First-principles data

Formula & System & Method & Remark & Enthalpy minus the summed enthalpies of the isolated reactants, all at 298 K [kJ/mol] \\
\hline
product complex of the gas-phase reaction Hf(CH3O)3Cp + HOSiH2OSiH2OH → Hf(OSiH2OSiH2OH)(CH3O)3 + CpH & singlet; path: direct proton transfer from the second OH; second reactant: a molecular model of a pair of neighbouring silanols; surface modeled: silica & r2SCAN-D4//ωB97X-D3(BJ) & not checked against measurements & -84.3 \\
an intermediate of the gas-phase oxidative addition Rh(MeCp) + H2 → RhH2(MeCp) & triplet, with both the old and the new bonds & r2SCAN-D4//ωB97X-D3(BJ) & not checked against measurements & -100.9 \\
complex of Ta(CH3)3Cl2 with atomic hydrogen that precedes the gas-phase abstraction yielding Ta(CH3)3Cl and HCl & multiplicity = 2 & PBE0-D3(BJ)//ωB97X-D3(BJ) & not checked against measurements; strong spin-orbit coupling is left out & -6.5 \\
product complex of the gas-phase reaction Ru(cyclo[CHCHCHCHN])(EtCp) + SiH(NH2)3 → RuH(EtCp) + Si(NH2)3(cyclo[NCHCHCHCH]) & singlet; second reactant: a molecular model of a hydride on nitride; surface modeled: silicon nitride & PW6B95-D3(BJ)//ωB97X-D3(BJ) & not checked against measurements & 35.0 \\
pre-reaction complex of the gas-phase protolysis NbCl5 + (CH3)3CNH2 → Nb((CH3)3CNH)Cl4 + HCl & singlet state & ωB97M-V//ωB97X-D3(BJ) & not checked against measurements & -117.9 \\
intermediate of the gas-phase oxidative addition Ir(EtCp) + CH4 → IrH(EtCp)(CH3) & triplet state, old and new bonds both present & r2SCAN-D4//ωB97X-D3(BJ) & not checked against measurements; strong spin-orbit coupling is left out & -76.8 \\
product complex of the gas-phase reaction Si(CH3)3(NHSi(CH3)3) + Si(O)(OSiH3)3 → Si(CH2)(CH3)2(NHSi(CH3)3) + Si(OH)(OSiH3)3 & doublet; second reactant: a molecular model of a non-bridging oxygen, which is an Si-O radical; surface modeled: silica & PBE0-D3(BJ)//ωB97X-D3(BJ) & not checked against measurements & -131.7 \\
product complex of the gas-phase ligand exchange Ti(N(CH3)2)3Cp + BH3 → TiH(N(CH3)2)2Cp + BH2N(CH3)2 & singlet state & PBE0-D3(BJ)//ωB97X-D3(BJ) & not checked against measurements & -173.6 \\
the reactant complex of the gas-phase ligand exchange MoH2Cp2 + AlH3 → MoH3Cp + AlH2Cp & singlet & PBE0-D3(BJ)//ωB97X-D3(BJ) & not checked against measurements & -100.9 \\
the product complex of the gas-phase reaction Hf(CH3O)(MeCp)2(CH3) + SiH3OH → Hf(OSiH3)(MeCp)2(CH3) + CH3OH & singlet; second reactant: a molecular model of a lone silanol, in its smallest model; surface modeled: silica & ωB97M-V//ωB97X-D3(BJ) & not checked against measurements & -56.9 \\
reaction intermediate of AlH(CH3)2 + AlCl3 → AlH(CH3)Cl + Al(CH3)Cl2 (ligand exchange, gas phase) & 2S+1 = 1, both reactant-side and product-side bonds present & ωB97M-V//ωB97X-D3(BJ) & not checked against measurements & -118.4 \\
the reactant complex of the gas-phase ligand exchange MoF6 + SiH3N(CH3)2 → Mo(N(CH3)2)F5 + SiH3F & singlet & PBE0-D3(BJ)//ωB97X-D3(BJ) & not checked against measurements & -29.3 \\
product complex (PC) for the ligand exchange BBr3(g) + AlH3(g) → BHBr2(g) + AlH2Br(g) & singlet state & ωB97M-V//ωB97X-D3(BJ) & not checked against measurements & -215.9 \\
reaction intermediate of NbI5 + AlH(CH3)2 → NbHI4 + Al(CH3)2I (ligand exchange, gas phase) & 2S+1 = 1, both reactant-side and product-side bonds present & ωB97M-V//ωB97X-D3(BJ) & not checked against measurements & -140.1 \\
the product complex of the gas-phase silylation Ir(MeCp)(cod) + SiH4 → Ir(SiH3)(cod) + MeCpH & singlet; MeCpH: 1-methylcyclopentadiene, cod: 1,5-cyclooctadiene & r2SCAN-D4//ωB97X-D3(BJ) & not checked against measurements & -12.3 \\
an intermediate of the gas-phase ligand exchange Co(CH2CHCH2)(CO)3 + AlCl3 → CoCl(CO)3 + Al(CH2CHCH2)Cl2 & singlet, with both the old and the new bonds & r2SCAN-D4//ωB97X-D3(BJ) & not checked against measurements & -18.6 \\
product complex of the gas-phase protolysis RuCp2 + N2H4 → Ru(NH2NH)Cp + CpH & singlet state & ωB97M-V//ωB97X-D3(BJ) & not checked against measurements & 127.4 \\
gas-phase ZrF4 + SiH4 silylation product complex before separation into Zr(SiH3)F3 and HF & singlet state & PW6B95-D3(BJ)//ωB97X-D3(BJ) & not checked against measurements & 182.8 \\
pre-reactive complex for gas-phase ligand exchange between RuF5 and Al(CH3)3 to form Ru(CH3)F4 and Al(CH3)2F & quartet electronic state & ωB97M-V//ωB97X-D3(BJ) & not checked against measurements & -182.5 \\
reactant-complex minimum on the gas-phase potential energy surface for MoCl5 + Si(OCH3)(OSiH3)3 → Mo(CH3O)Cl4 + SiCl(OSiH3)3 & doublet; second reactant: a molecular model of a methoxy group; surface modeled: silica & ωB97M-V//ωB97X-D3(BJ) & not checked against measurements & -66.1 \\
product complex (PC) for the ligand exchange WOF4(g) + Al(CH3)3(g) → WO(CH3)F3(g) + Al(CH3)2F(g) & singlet state & r2SCAN-D4//ωB97X-D3(BJ) (ωB97X-V for some structures) & not checked against measurements & -178.9 \\
the product complex of the gas-phase reaction CoCp2 + Si(NH2)4 → Co(NHSi(NH2)3)Cp + CpH & doublet; second reactant: a molecular model of an amino group; surface modeled: silicon nitride & ωB97M-V//ωB97X-D3(BJ) & not checked against measurements & 54.6 \\
pre-reactive complex for gas-phase ligand exchange between WOF4 and Al(CH3)3 to form WO(CH3)F3 and Al(CH3)2F & singlet state & PBE0-D3(BJ)//ωB97X-D3(BJ) & not checked against measurements & -22.9 \\
intermediate species in the gas-phase formation of CH3SiH(CH3)SiH3 from SiH2(CH3)2 and SiH2 via insertion & 2S+1 = 1, both reactant-side and product-side bonds present & ωB97M-V//ωB97X-D3(BJ) & not checked against measurements & -68.0 \\
reaction intermediate of TaCl5 + AlH(CH3)2 → TaHCl4 + Al(CH3)2Cl (ligand exchange, gas phase) & 2S+1 = 1, both reactant-side and product-side bonds present & PBE0-D3(BJ)//ωB97X-D3(BJ) & not checked against measurements & -139.2 \\
post-reaction complex in the gas-phase reaction of WF6 with Si(NH2)3 to give WF5 and SiF(NH2)3 & doublet; second reactant: a molecular model of a K centre, which is a threefold Si with an unpaired electron; surface modeled: silicon nitride & ωB97M-V//ωB97X-D3(BJ) & not checked against measurements; strong spin-orbit coupling is left out & -353.4 \\
reactant complex of the gas-phase oxidative addition Pt(CH3)2(cod) + HCl → PtH(CH3)2(cod)Cl & singlet; cod: 1,5-cyclooctadiene & r2SCAN-D4//ωB97X-D3(BJ) & not checked against measurements & -33.4 \\
product complex of the gas-phase ligand exchange Ir(MeCp)(chd) + Al(CH3)3 → Ir(CH3)(chd) + Al(MeCp)(CH3)2 & singlet; chd: 1,3-cyclohexadiene & PW6B95-D3(BJ)//ωB97X-D3(BJ) & not checked against measurements & 22.3 \\
product complex of the gas-phase silylation Ni(CH2CHCH2)Cp + SiH4 → Ni(SiH3)Cp + CH3CHCH2 & singlet state & ωB97M-V//ωB97X-D3(BJ) & not checked against measurements & -62.5 \\
reaction intermediate of NbCl5 + Al(C2H5)3 → Nb(C2H5)Cl4 + Al(C2H5)2Cl (ligand exchange, gas phase) & 2S+1 = 1, both reactant-side and product-side bonds present & r2SCAN-D4//ωB97X-D3(BJ) & not checked against measurements & -78.2 \\
the product complex of the gas-phase ligand exchange HfF4 + TiCl4 → HfClF3 + TiCl3F & singlet & r2SCAN-D4//ωB97X-D3(BJ) & not checked against measurements & -58.3 \\
the product complex of the gas-phase ligand exchange Rh(CH2CHCH2)3 + SiH2Cl2 → Rh(CH2CHCH2)2Cl + SiH2ClCH2CHCH2 & singlet & PW6B95-D3(BJ)//ωB97X-D3(BJ) & not checked against measurements & -22.1 \\